DFT results

Within r2SCAN, high-temperature monoclinic BiPO₄ is found to have a B/G of 1.68, a longitudinal sound velocity of 4.22 km s⁻¹, a vt of 2.43 km s⁻¹, a vm of 2.70 km s⁻¹, a characteristic Debye temperature Θ of 337 K and a glass limit of κ_lat of 0.89 W m-1 K-1.